Simulation summary

Formula, Case, Theory, Remark, Core-level Ru 3d5/2 binding-energy shift (relative to the substrate's own line) [eV], Initial-state part of the Ru 3d5/2 shift (relative to the substrate's own line) [eV], Final-state (screening) part of the Ru 3d5/2 shift (relative to the substrate's own line) [eV]
RuAl(110) (clean surface), "surface Ru atom (bonded to 6 Al and 4 Ru, and to 2 C of the adsorbate; 0.1 Å above the adsorbate-free surface's top heavy atom; one of 2 alike) beside intact adsorbed Pt(MeCp)Me3, coverage 1.00 × 10¹⁴ cm⁻²", r²SCAN ΔSCF on r²SCAN+rVV10 geometries, "its lab check passed, but had no case like this; partly dissociated, with a bond stretched by over 18%; at best metastable, as a reacted form is lower", 0.20, 0.14, 0.06